Simulation summary

tetragonal As1 Ga4 Sb3 (space group P-4m2, #115), Al_Ga (next to 2 As and 2 Sb), site fraction 1/16 by HSE06 hybrid DFT -> calculated largest energy gap near the Fermi level 0.737 eV, calculated HOMO-LUMO gap 0.737 eV; vs experimental value: undoped GaAs0.25Sb0.75 (alloy, F-43m): band gap = 0.68 eV (polycrystal, 300 K, optical)